Calculated properties

| crystal | space group | case | functional | theoretical largest E_g near the Fermi energy [eV] | theoretical energy gap between occupied and unoccupied states [eV] |
|---|---|---|---|---|---|
| tetragonal PdKCsH4 | I-4m2 | neutral Pd vacancy, simulation box of 56 atoms | EV93 | 2.296 | 2.296 |
| rhombohedral Zn4SSeTe2 | R3m | Hg at the Zn position (next to 3 S and 1 Te), on 1 of 16 sublattice sites | optPBE-vdW | 0.212 | 0.212 |
| In2GaP2As | Cm | neutral In-on-Ga antisite (next to 3 As and 1 P), 36-atom cell | GGA-PBEsol | 0.403 | 0.403 |
| monoclinic BiLaO4 | P21/c | - | PBEsol+D3(BJ) | 1.785 | 0.997 |